Simulation summary

formula & case & theory & remark & result \\
\hline
the reaction Mo((CH3)3CN)2(N(CH3)2)2* → Mo((CH3)3CN)2(CH3NCH2)(N(CH3)2)* + H* on Mo(110) precovered with 4.6 CO per nm² & 1.75 nm² cell & harmonic transition-state theory on RPBE//rev-vdW-DF2 & any barrier to entering the layer is left out; may be too fast, as any rise to the separated fragments isn't counted & log10(reaction probability per collision from the gas) at 300 °C, site blocking by the layer ignored -13.1 \\
the reaction Ni(iPr-dad)2* → Ni(CH3CH(CH3)NCHCHNC(CH3)CH3)(iPr-dad)* + H* on Al/Ni-terminated NiAl(110) precovered with 8.5 H per nm² & 1.64 nm² cell, iPr-dad: 1,4-diisopropyl-1,4-diazabutadiene & harmonic transition-state theory on optB88-vdW//rev-vdW-DF2 & the same calculation in rev-vdW-DF2 missed its lab check on clean surfaces' barriers; any barrier to entering the layer is left out; may be too fast, as any rise to the separated fragments isn't counted & log10(reaction probability per collision from the gas) at 300 °C, site blocking by the layer ignored -2.0 \\
reaction Cu(dmap)2* → Cu(dmap)* + dmap* on Al-terminated θ-CuAl2(001) precovered with 10.9 O per nm² & 1.83 nm² cell, dmap: 1-dimethylamino-2-propoxide & harmonic transition-state theory on optB88-vdW//rev-vdW-DF2 & the same calculation in rev-vdW-DF2 missed its lab check on clean surfaces' barriers; the layer has a lower arrangement that the search missed; the surface itself rearranges; the layer rearranges into a higher form than its reference, and a lower one may exist & log10(reaction probability per collision from the gas) at 300 °C, site blocking by the layer ignored 0.0 \\
Ir(CH$_2$CHCH$_2$)(CO)$_3$* dissociation to Ir(CH$_2$CHCH)(CO)$_3$* + H* on CH$_2$CHCH$_2$/Ir(211) with 2.2 CH$_2$CHCH$_2$ species/nm² & 1.82 nm² cell & harmonic transition-state theory on rev-vdW-DF2 & this method missed its lab check on clean surfaces' barriers; may be too fast, as any rise to the separated fragments isn't counted & log10(reaction probability per collision from the gas) at 300 °C, site blocking by the layer ignored 0.0 \\
the reaction SiH2I2* → SiHI2* + H* on Si-terminated C54-TiSi2(111) precovered with 15.4 F per nm² & 1.36 nm² cell & harmonic transition-state theory on rev-vdW-DF2 & this method missed its lab check on clean surfaces' barriers; the layer has a lower arrangement that the search missed; the surface itself rearranges; counts from the reactant's rearranged layer; the top may be too high, as its layer is in a higher form than the reactant's; may include a further rebuilding of the surface & log10(reaction probability per collision from the gas) at 300 °C, site blocking by the layer ignored -10.5 \\
the reaction RhH(CO)4* → Rh(CO)4* + H* on Rh(111) precovered with 6.0 NH per nm² & 1.01 nm² cell & harmonic transition-state theory on r2SCAN+rVV10//rev-vdW-DF2 & the same calculation in rev-vdW-DF2 missed its lab check on clean surfaces' barriers; the layer rearranges into a higher form than its reference, and a lower one may exist; the slab's lower magnetic state isn't used; may be too fast, as any rise to the separated fragments isn't counted & log10(reaction probability per collision from the gas) at 300 °C, site blocking by the layer ignored 0.0 \\
the reaction HCHO* → HCO* + H* on Ru(0001) precovered with 5.9 CH3 per nm² & 1.02 nm² cell & harmonic transition-state theory on r2SCAN+rVV10//rev-vdW-DF2 & the same calculation in rev-vdW-DF2 missed its lab check on clean surfaces' barriers; any barrier to entering the layer is left out & log10(reaction probability per collision from the gas) at 300 °C, site blocking by the layer ignored 0.0 \\
the reaction RhF6* → RhF5* + F* on Si-terminated MnP-type RhSi(011) (axes b < a < c) precovered with 20.2 Rh per nm² & 1.58 nm² cell & harmonic transition-state theory on optB88-vdW//rev-vdW-DF2 & the same calculation in rev-vdW-DF2 missed its lab check on clean surfaces' barriers; may be too fast, as any rise to the separated fragments isn't counted & log10 γ at 300 °C, γ = reaction probability per gas-surface collision 0.0 \\
SiH$_3$Cl* dissociation to SiH$_2$Cl* and H* on the Ni/Si-terminated NiSi(111) surface at a preadsorbed CO coverage of 8.6 nm⁻² & 1.16 nm² cell & harmonic transition-state theory on RPBE//rev-vdW-DF2 & the surface itself rearranges & log10(reaction probability per collision from the gas) at 300 °C, site blocking by the layer ignored -19.4 \\
the reaction Al(CH3)3* → Al(CH3)2* + CH3* on Al/Ir-terminated IrAl(110) precovered with 7.8 CH3 per nm² & 1.02 nm² cell & harmonic transition-state theory on optB88-vdW//rev-vdW-DF2 & the same calculation in rev-vdW-DF2 missed its lab check on clean surfaces' barriers; the surface itself rearranges; the layer rearranges into a higher form than its reference, and a lower one may exist; getting through the layer probably has a higher barrier; no saddle was found on the path & log10(reaction probability per collision from the gas) at 300 °C, site blocking by the layer ignored -18.7 \\
Al(CH$_3$)$_2$Cl* → Al(CH$_3$)Cl* + CH$_3$* step on Al-terminated RuAl(100) already holding 6.5 CH$_3$* per nm² & 1.07 nm² cell & harmonic transition-state theory on rev-vdW-DF2 & this method missed its lab check on clean surfaces' barriers; the saddle has no imaginary mode on a rigid slab; the layer rearranges into a higher form than its reference, and a lower one may exist; may be too fast, as any rise to the separated fragments isn't counted & log10(reaction probability per collision from the gas) at 300 °C, site blocking by the layer ignored -14.8 \\
Al(CH$_3$)$_2$Cl* → Al(CH$_3$)$_2$* + Cl* on Al-precovered Al/Sc-terminated Al$_3$Sc(111) (16.4 Al/nm²) & 1.16 nm² cell & harmonic transition-state theory on optB88-vdW//rev-vdW-DF2 & the same calculation in rev-vdW-DF2 missed its lab check on clean surfaces' barriers; the surface itself rearranges; may be too fast, as any rise to the separated fragments isn't counted & log10 γ at 300 °C, γ = reaction probability per gas-surface collision 0.0 \\
Si$_3$H$_8$* dissociation to SiH$_3$SiH$_2$SiH$_2$* + H* over Si-precovered, Si-terminated tetragonal WSi$_2$(112) (14.5 adatoms/nm²) & 1.24 nm² cell & harmonic transition-state theory on RPBE//rev-vdW-DF2 & the barrier may be far too high, as the path may not begin at the reactant's lowest pose; the search may have missed a lower arrangement of the layer & log10 γ at 300 °C, γ = reaction probability per gas-surface collision -11.2 \\
the reaction Al(CH3)2Cl* → Al(CH3)2* + Cl* on Al-terminated Al3Ta(110) precovered with 8.6 C per nm² & 1.4 nm² cell & harmonic transition-state theory on r2SCAN+rVV10//rev-vdW-DF2 & the same calculation in rev-vdW-DF2 missed its lab check on clean surfaces' barriers; the layer has a lower arrangement that the search missed; the surface itself rearranges; may include a further rebuilding of the surface; further bonds break past the saddle & log10(reaction probability per collision from the gas) at 300 °C, site blocking by the layer ignored 0.0 \\
reaction SiH$_3$CH$_3$* → CH$_3$* + SiH$_3$* on Si-terminated tetragonal MoSi$_2$(112) precovered with 16.9 F per nm² & 1.24 nm² cell & harmonic transition-state theory on RPBE//rev-vdW-DF2 & the layer has a lower arrangement that the search missed; the surface itself rearranges; the layer rearranges into a higher form than its reference, and a lower one may exist; may include a further rebuilding of the surface & log10(reaction probability per collision from the gas) at 300 °C, site blocking by the layer ignored -44.6 \\
the reaction Co(tmeda)Cl2* → Co(tmeda)Cl* + Cl* on Si-terminated CoSi2(111) precovered with 6.1 Co per nm² & 1.49 nm² cell, tmeda: tetramethylethylenediamine & harmonic transition-state theory on RPBE//rev-vdW-DF2 & the saddle has no imaginary mode on a rigid slab; may be too fast, as any rise to the separated fragments isn't counted & log10 γ at 300 °C, γ = reaction probability per gas-surface collision -3.5 \\
dissociation of adsorbed Si$_2$H$_6$ into adsorbed SiH$_3$SiH$_2$ and adsorbed H on the Si-terminated (011) surface of PtSi (b < a < c setting) precovered with 5.1 F per nm² & 1.58 nm² cell & harmonic transition-state theory on r2SCAN+rVV10//rev-vdW-DF2 & the same calculation in rev-vdW-DF2 missed its lab check on clean surfaces' barriers; any barrier to entering the layer is left out & log10(reaction probability per collision from the gas) at 300 °C, site blocking by the layer ignored -3.0 \\
the reaction SiH3Cl* → SiH3* + Cl* on Ni-terminated δ-Ni2Si(100) (axes b < a < c) precovered with 2.9 CH2CHCH2 per nm² & 1.05 nm² cell & harmonic transition-state theory on RPBE//rev-vdW-DF2 & the barrier may be too high, as the path starts above the reactants' lowest state; the layer rearranges into a higher form than its reference, and a lower one may exist; the barrier may be too low, as DFT didn't follow the whole path & log10(reaction probability per collision from the gas) at 300 °C, site blocking by the layer ignored -13.9 \\
surface reaction NbI$_5$_ad → NbI$_4$_ad + I_ad on Si-terminated NbSi$_2$(10$\bar{1}$2) in the presence of 9.8 coadsorbed H per nm² & 1.53 nm² cell & harmonic transition-state theory on RPBE//rev-vdW-DF2 & the surface itself rearranges; the layer rearranges into a higher form than its reference, and a lower one may exist; any barrier to entering the layer is left out; may be too fast, as any rise to the separated fragments isn't counted & log10(reaction probability per collision from the gas) at 300 °C, site blocking by the layer ignored -7.3 \\
dissociation RuCl4* → RuCl3* + Cl* on the mixed Ru/Si-terminated RuSi(110) surface (CsCl structure) precovered with 16.5 Ru atoms per nm² & 0.97 nm² cell & harmonic transition-state theory on RPBE//rev-vdW-DF2 & the program warned about an electronic state; may be too fast, as any rise to the separated fragments isn't counted & log10 γ at 300 °C, γ = reaction probability per gas-surface collision 0.0 \\
the reaction SiH2Cl2* → SiHCl2* + H* on Si-terminated TaSi2(10-12) precovered with 3.9 N(CH3)2 per nm² & 1.53 nm² cell & harmonic transition-state theory on r2SCAN+rVV10//rev-vdW-DF2 & the same calculation in rev-vdW-DF2 missed its lab check on clean surfaces' barriers; the layer rearranges into a higher form than its reference, and a lower one may exist; getting through the layer probably has a higher barrier & log10(reaction probability per collision from the gas) at 300 °C, site blocking by the layer ignored -3.1 \\
surface reaction SiH$_3$N(CH$_3$)$_2$_ad → SiH$_2$N(CH$_3$)$_2$_ad + H_ad on Si-terminated Mo$_3$Si(110) in the presence of 16.3 coadsorbed O per nm² & 1.35 nm² cell & harmonic transition-state theory on optB88-vdW//rev-vdW-DF2 & the same calculation in rev-vdW-DF2 missed its lab check on clean surfaces' barriers; the surface itself rearranges; counts from the reactant's rearranged layer; the top may be too high, as its layer is in a higher form than the reactant's; the search may have missed a lower arrangement of the layer; may include a further rebuilding of the surface; any barrier to entering the layer is left out; may be too fast, as any rise to the separated fragments isn't counted & log10(reaction probability per collision from the gas) at 300 °C, site blocking by the layer ignored 0.0 \\
the reaction CoH(PF3)4* → Co(PF3)4* + H* on Co/Si-terminated CoSi(100) precovered with 20.5 Co per nm² & 1.56 nm² cell & harmonic transition-state theory on r2SCAN+rVV10//rev-vdW-DF2 & the same calculation in rev-vdW-DF2 missed its lab check on clean surfaces' barriers; the energy of spin polarization is rev-vdW-DF2's; the slab's lower magnetic state isn't used; may be too fast, as any rise to the separated fragments isn't counted & log10 γ at 300 °C, γ = reaction probability per gas-surface collision 0.0 \\
AlCl3* → AlCl2* + Cl* on Al/Rh-terminated RhAl(110) with 5.9 Cl/nm² preadsorbed & 1.01 nm² cell & harmonic transition-state theory on optB88-vdW//rev-vdW-DF2 & the same calculation in rev-vdW-DF2 missed its lab check on clean surfaces' barriers; the saddle has no imaginary mode on a rigid slab; the layer rearranges into a higher form than its reference, and a lower one may exist; any barrier to entering the layer is left out; may be too fast, as any rise to the separated fragments isn't counted & log10(reaction probability per collision from the gas) at 300 °C, site blocking by the layer ignored -0.1 \\